Computed values

We ran DD-PBE0 on HSE06 geometries on Al on the La site next to the O vacancy (Al_La–V_O) in hexagonal lanthanum sesquioxide (No. 164) (charge +1, spin 1/2, on the O site with 6 La at a mean 2.73 Å, about Cs symmetry, nucleus: La with 6 O at 2.34 to 2.70 Å, with the most spin) (remark: the isotropic part lacks core polarization) and found that its isotropic ¹³⁹La hyperfine coupling a is 232 MHz and its axial ¹³⁹La hyperfine coupling b (A∥ = a + 2b) is 30.3 MHz.